Simulation summary

Calculations on InGa2P3 in P3m1 with r2SCAN+D3(BJ) yield a calculated largest Eg near the Fermi energy of 1.410 eV and a calculated highest occupied to lowest unoccupied eigenvalue gap of 1.410 eV.

With PBE0, we obtain for HfGeSi4N8 in I-4 a calculated largest Eg near the Fermi energy of 4.610 eV and a calculated highest occupied to lowest unoccupied eigenvalue gap of 4.610 eV.

With HSE06@PBE, we obtain for GaAl5N6 in R3 a calculated largest Eg near the Fermi energy of 5.146 eV and a calculated highest occupied to lowest unoccupied eigenvalue gap of 5.146 eV.

Calculations on a neutral vacancy on the O sublattice (next to 1 Ge and 2 Sn) in ordered Sn0.5Ge0.5O2 in Cmmm (24-atom supercell) with PBEsol yield a calculated largest Eg near the Fermi energy of 1.419 eV and a calculated highest occupied to lowest unoccupied eigenvalue gap of 1.419 eV.

With HSEsol, we obtain for Sb substituting for Cd in CdZnS2 in P3m1 (25% Sb) (remark: doubtful) a calculated largest Eg near the Fermi energy of 1.449 eV, a cell spin magnetic moment of 0.000 μB and a largest atomic spin magnetic moment of 0.000 μB.

With HSE06, we obtain for neutral antisite Zr on the Hf sublattice in ordered Hf0.5Zr0.5O2 in I41/a (24-atom supercell) a calculated largest Eg near the Fermi energy of 5.903 eV and a calculated highest occupied to lowest unoccupied eigenvalue gap of 5.903 eV.

Calculations on Hg substituting for Na in NaIO2F2 in Cmcm (1 in 4) with HSE06 yield a calculated largest Eg near the Fermi energy of 2.953 eV, a calculated highest occupied to lowest unoccupied eigenvalue gap of 1.205 eV and a largest atomic spin magnetic moment of 0.486 μB.

With PBEsol, we obtain for a nanosheet of Zn2PBr a calculated largest Eg near the Fermi energy of 0.244 eV and a calculated highest occupied to lowest unoccupied eigenvalue gap of 0.244 eV.